First-principles data

When triclinic Cs2LiAg3Cl4I2 (space group P1) is calculated with DFT-PBEsol, the volume is 31.6 Å³ per atom.